DFT results

Zr<sub>5</sub>Se<sub>8</sub> (Cm) by r2SCAN+rVV10 -> heat of formation -1.5 eV per atom
Y<sub>2</sub>Tc<sub>2</sub>C<sub>3</sub> (C2/m), (31-1) slab by r2SCAN -> vacuum work function 3.5 eV
B-site ordered inverse spinel NiFe<sub>2</sub>O<sub>4</sub> (P4<sub>1</sub>22) by r2SCAN+U -> calculated band-gap energy 2.1 eV
LaRh<sub>3</sub>Sb<sub>2</sub> (Pnma), element: Sb by r2SCAN, harmonic -> one-dimensional root-mean-square displacement of antimony at 298 K from r2SCAN 0.0935 Å